Calculated properties

r²SCAN+rVV10 run on Ba3Au2Bi2 [C2/m] finished: interband ε2 at 3 eV = 9.8, interband ε2 at 5 eV = 6.6